Computed values

Within r²SCAN-D4/SMD//B3LYP-D4, Si-N bond scission by aqueous H₃PO₄ in Si(OH)₃-NHSiH₃ (a model cluster for Si3N4) (1 M etchant, 6 more waters treated explicitly, associative channel) (remark: this method missed its lab check) is found to have a reactant-complex free energy at 25 °C, referenced to the free reactants of 11.9 kJ/mol, a ΔG_TS1 relative to the sum of the isolated reactants (Si–O bond making, T = 25 °C) of 33.6 kJ/mol, a Gibbs free energy of the intermediate (adduct) relative to the separated reactants at 25 °C of -0.1 kJ/mol, a Gibbs energy of the Si–N cleavage transition state (TS2) at 25 °C measured from the reactants at infinite separation of 22.0 kJ/mol and a G(product complex) − G(separated reactants) at 25 °C of -31.4 kJ/mol. the NH₃-facilitated splitting of the Si–N linkage of Si(OH)₂F-NHSiH₃ (a molecular model of silicon nitride) by water in aqueous media (1 M etchant, 3 more waters treated explicitly, associative channel) was studied in r²SCAN-D4/SMD//B3LYP-D4 (remark: this method missed its lab check), where its reactant-complex free energy at 25 °C, referenced to the free reactants equals -1.9 kJ/mol, its relative Gibbs energy of TS1 (Si-O bond forming and H transfer, 25 °C, separated reactants taken as zero) equals 32.6 kJ/mol, its ΔG(INT1, adduct) at 25 °C relative to separated reactants equals 7.3 kJ/mol, its Gibbs free energy of the second transition state (H transfer) relative to the separated reactants at 25 °C equals 13.9 kJ/mol, its ΔG of the second intermediate vs. separated reactants (adduct, 25 °C) equals 3.1 kJ/mol and its ΔG(TS3, Si–N cleavage) vs. separated reactants at 25 °C equals 7.7 kJ/mol. Si–N bond cleavage by aqueous HF₂⁻ in the silicon nitride cluster model SiF₃-N(SiH₃)₂ (1 M etchant, 4 more waters treated explicitly, associative channel) was studied in ωB97M-V/SMD//B3LYP-D4 (remark: this method missed its lab check), where its reactant-complex free energy at 25 °C, referenced to the free reactants equals 21.8 kJ/mol, its ΔG_TS1 relative to the sum of the isolated reactants (Si–F bond making, T = 25 °C) equals 23.0 kJ/mol, its ΔG(INT1, adduct) at 25 °C relative to separated reactants equals -26.7 kJ/mol, its ΔG_TS2 (Si-F bond forming + H transfer, T = 25 °C, relative to the free reactants) equals 2.1 kJ/mol, its ΔG of the second intermediate vs. separated reactants (adduct, 25 °C) equals -20.3 kJ/mol and its ΔG(TS3, 2 H transfers) vs. separated reactants at 25 °C equals -7.9 kJ/mol. Within LC-ωPBE-D3(BJ)/SMD//B3LYP-D4, the reaction in water in which H₂O₂ oxidizes the Si–H bond of Si(SiH₃)₃–H (a molecular model of silicon) (reactants plus 2 explicit H2O, etchant conc. 1 M, multistep oxidative route) (remark: this method missed its lab check) is found to have a reactant-complex free energy at 25 °C, referenced to the free reactants of 26.6 kJ/mol, a ΔG_TS1 relative to the sum of the isolated reactants (Si–O bond making, T = 25 °C) of 132.1 kJ/mol, a Gibbs free energy of the intermediate (adduct) relative to the separated reactants at 25 °C of 125.8 kJ/mol, a ΔG(TS2) vs. separated reactants (H–O forming, Si–H and O–O breaking, 25 °C) of 161.9 kJ/mol and a G(product complex) − G(separated reactants) at 25 °C of -383.5 kJ/mol. Within PBE0-D3(BJ)/SMD//B3LYP-D4, the aqueous cleavage of the Si-O bond of SiF3-OSiH3 (a cluster model of SiO2) by HF2⁻ (6 further explicit waters, etchant at 1 mol/L, associative path) (remark: this method missed its lab check) is found to have a reactant-complex free energy at 25 °C, referenced to the free reactants of 28.8 kJ/mol, a relative Gibbs energy of TS1 (Si-F bond forming and H transfer, 25 °C, separated reactants taken as zero) of 36.3 kJ/mol, a ΔG(INT1, adduct) at 25 °C relative to separated reactants of -17.6 kJ/mol, a ΔG_TS2 (Si-F bond forming + H transfer, T = 25 °C, relative to the free reactants) of 3.1 kJ/mol, a ΔG of the second intermediate vs. separated reactants (adduct, 25 °C) of -25.7 kJ/mol and a Gibbs energy of the third reaction intermediate (adduct) minus the summed Gibbs energies of the individual reactants at 25 °C of -30.9 kJ/mol. Within DLPNO-CCSD(T)/CBS//B3LYP-D4 plus ωB97M-V/SMD solvation, the aqueous cleavage of the Zr-N bond of ZrF3-NH2 (a cluster model of the oxidised surface of a nitride of Zr) by HF (3 further explicit waters, etchant at 1 mol/L, a path on which the metal first binds the new group) (remark: this method missed its lab check; includes the metal's uptake of water; the metal may hold too few waters) is found to have a reactant-complex free energy at 25 °C, referenced to the free reactants of -140.3 kJ/mol, a relative Gibbs energy of TS1 (Zr-F bond forming and H transfer, 25 °C, separated reactants taken as zero) of -97.3 kJ/mol, a Gibbs free energy of the intermediate (bond intact, new non-water ligand on the metal) relative to the separated reactants at 25 °C of -183.1 kJ/mol, a Gibbs energy of the Zr–N cleavage transition state (TS2) at 25 °C measured from the reactants at infinite separation of -141.1 kJ/mol and a G(product complex) − G(separated reactants) at 25 °C of -189.4 kJ/mol. the aqueous-phase Si–O bond cleavage of Si(NH₂)(OH)₂–OSiH₃ (silicon oxynitride cluster) by HF alongside HCl (3 more waters included explicitly, 1 mol dm⁻³ etchant with its components already associated, proceeds associatively) was studied in r²SCAN-D4/SMD//B3LYP-D4 (remark: this method missed its lab check), where its reactant-complex free energy at 25 °C, referenced to the free reactants equals -29.0 kJ/mol, its ΔG_TS1 relative to the sum of the isolated reactants (Si–F bond making, T = 25 °C) equals -15.8 kJ/mol, its ΔG(INT1, adduct) at 25 °C relative to separated reactants equals -53.4 kJ/mol, its Gibbs free energy of the second transition state (H transfer) relative to the separated reactants at 25 °C equals -30.0 kJ/mol, its ΔG of the second intermediate vs. separated reactants (adduct, 25 °C) equals -27.6 kJ/mol and its ΔG(TS3, Si–O cleavage) vs. separated reactants at 25 °C equals -10.5 kJ/mol. the aqueous GeH₂(OH)-SeGeH₃ + OH⁻ reaction (Ge–Se cleavage, GeSe cluster model) (microsolvated by 3 additional H2O, c(etchant) = 1 mol/L, direct path without an adduct) was studied in ωB97M-V/SMD//B3LYP-D4 (remark: this method missed its lab check), where its reactant-complex free energy at 25 °C, referenced to the free reactants equals 5.8 kJ/mol, its Gibbs free energy of the transition state (Ge–O formation, Ge–Se cleavage and H transfer) relative to the separated reactants at 25 °C equals 41.5 kJ/mol and its G(product complex) − G(separated reactants) at 25 °C equals -20.3 kJ/mol. Within r²SCAN-D4/SMD//B3LYP-D4, the aqueous cleavage of the Si-O bond of Si(CH2OH)(OH)2-OSiH3 (a cluster model of a low-k film or a silane's monolayer) by acid hydrolysis with H3O⁺ (3 further explicit waters, etchant at 1 mol/L, associative path) (remark: this method missed its lab check; probably too high, as the hydronium must stay beside the bond) is found to have a reactant-complex free energy at 25 °C, referenced to the free reactants of 16.5 kJ/mol, a Gibbs free energy of the intermediate (adduct) relative to the separated reactants at 25 °C of 76.6 kJ/mol and a G(product complex) − G(separated reactants) at 25 °C of 39.1 kJ/mol. Within LC-ωPBE-D3(BJ)/SMD//B3LYP-D4, the wet chemical oxidation of the Si-Si bond in silicon (cluster model Si(SiH₃)(OH)₂-SiH₃) by aqueous HO₂⁻ (1 additional explicit water molecule(s), etchant 1 mol/L, stepwise oxidation) (remark: this method missed its lab check; with so few waters the separated reactants lie too high, so the etchant seems too reactive) is found to have a reactant-complex free energy at 25 °C, referenced to the free reactants of -6.7 kJ/mol, a Gibbs free energy of the intermediate (adduct) relative to the separated reactants at 25 °C of 1.3 kJ/mol, a relative Gibbs energy of TS2 at 25 °C (forming Si-O, breaking Si-Si and O-O, transferring H, separated reactants = 0) of 32.0 kJ/mol and a G(product complex) − G(separated reactants) at 25 °C of -541.9 kJ/mol. Within r²SCAN-D4/SMD//B3LYP-D4, the aqueous cleavage of the Si-Si bond of Si(OH)F-Si on an edge of a ten-atom cage cut from silicon and capped with H, as on a (100) face (a cluster model of silicon) by HF2⁻ with NH4⁺ (3 further explicit waters, etchant at 1 mol/L, its parts already together, associative path) (remark: this method missed its lab check) is found to have a reactant-complex free energy at 25 °C, referenced to the free reactants of 12.5 kJ/mol, a G(TS1) − ΣG(isolated reactants) at 25 °C (Si–F bond formation and 2 H transfers) of 31.2 kJ/mol, a ΔG(INT1, adduct) at 25 °C relative to separated reactants of 12.1 kJ/mol, a free energy of the Si–Si cleavage transition state TS2 at 25 °C relative to the reactants at infinite separation of 44.7 kJ/mol, a second-intermediate free energy referenced to the free reactants (bond broken, entering group bonded to the centre, 25 °C) of 29.5 kJ/mol and a G(product complex) − G(separated reactants) at 25 °C of -101.2 kJ/mol. Within r²SCAN-D4/SMD//B3LYP-D4, H₃O⁺-assisted hydrolysis of GaF₂(H₂O)–OGa(OH)₂(H₂O) (a cluster mimicking Ga₂O₃) at the Ga–O bond in water (reactants plus 3 explicit H2O, etchant conc. 1 M, hydrolysis route) (remark: this method missed its lab check; includes the metal's uptake of water; the metal may hold too few waters; forms with a further bridge, which can be much lower, were left out) is found to have a reactant-complex free energy at 25 °C, referenced to the free reactants of -42.4 kJ/mol and a G(product complex) − G(separated reactants) at 25 °C of -30.5 kJ/mol. the GeH(SiH₃)₂-OH + OH⁻ Ge-O bond-cleavage step in water, on a cluster model of SiGe (1 M etchant, 3 more waters treated explicitly, associative channel) was studied in LC-ωPBE-D3(BJ)/SMD//B3LYP-D4 (remark: this method missed its lab check), where its reactant-complex free energy at 25 °C, referenced to the free reactants equals 13.8 kJ/mol, its relative Gibbs energy of TS1 (Ge-O bond forming and H transfer, 25 °C, separated reactants taken as zero) equals 37.2 kJ/mol, its Gibbs free energy of the intermediate (adduct) relative to the separated reactants at 25 °C equals 37.3 kJ/mol, its relative Gibbs energy of TS2 (Ge-O cleavage and H transfer, 25 °C, separated reactants = 0) equals 41.8 kJ/mol and its G(product complex) − G(separated reactants) at 25 °C equals 13.2 kJ/mol. Within PBE0-D3(BJ)/SMD//B3LYP-D4, the aqueous cleavage of the Al-As bond of AlCl2(H2O)-AsH2 (a cluster model of AlAs) by HF (3 further explicit waters, etchant at 1 mol/L, direct path with no adduct) (remark: this method missed its lab check; includes the metal's uptake of water; the metal may hold too few waters) is found to have a reactant-complex free energy at 25 °C, referenced to the free reactants of -8.0 kJ/mol, a free energy ΔG at 25 °C of the first activated complex, for transfer of H, taking the separated reactants as zero of 21.2 kJ/mol, a free energy of the intermediate with respect to the isolated reactants at 25 °C (bond unbroken, no new group on the metal center except water) of -51.5 kJ/mol, a Gibbs energy of the second transition state relative to the separated reactants (Al-F forms, Al-As breaks and 2 H transfers, 25 °C) of 7.3 kJ/mol and a G(product complex) − G(separated reactants) at 25 °C of -103.2 kJ/mol. the attack of the HO₂⁻ anion on the Si-N bond of the silicon nitride model cluster Si(NHSiH₃)₂(OH)-NHSiH₃ in aqueous solution, cleaving it with the O-O bond of the anion preserved (1 M etchant, 3 more waters treated explicitly, associative channel) was studied in PBE0-D3(BJ)/SMD//B3LYP-D4 (remark: this method missed its lab check), where its reactant-complex free energy at 25 °C, referenced to the free reactants equals -11.7 kJ/mol, its ΔG_TS1 relative to the sum of the isolated reactants (Si–O bond making, T = 25 °C) equals 38.0 kJ/mol, its ΔG(INT1, adduct) at 25 °C relative to separated reactants equals 26.6 kJ/mol, its Gibbs free energy of the second transition state (H transfer) relative to the separated reactants at 25 °C equals 46.3 kJ/mol, its ΔG of the second intermediate vs. separated reactants (adduct, 25 °C) equals 38.7 kJ/mol and its Gibbs energy of the third reaction intermediate (adduct) minus the summed Gibbs energies of the individual reactants at 25 °C equals 36.5 kJ/mol. the cluster-model (Si10, H-capped, (100)-like) edge SiH₂-Si bond under oxidation by H₂O₂ with NH₃ in aqueous solution (nonconcerted oxidation, 3 additional explicit H₂O, 1 M preformed etchant complex) was studied in LC-ωPBE-D3(BJ)/SMD//B3LYP-D4 (remark: this method missed its lab check), where its reactant-complex free energy at 25 °C, referenced to the free reactants equals 23.7 kJ/mol, its ΔG_TS1 relative to the sum of the isolated reactants (Si–O bond making, T = 25 °C) equals 61.0 kJ/mol, its Gibbs free energy of the intermediate (adduct) relative to the separated reactants at 25 °C equals 54.1 kJ/mol, its relative Gibbs energy of TS2 at 25 °C (forming Si-O, breaking Si-Si and O-O, transferring H, separated reactants = 0) equals 109.8 kJ/mol and its G(product complex) − G(separated reactants) at 25 °C equals -418.9 kJ/mol.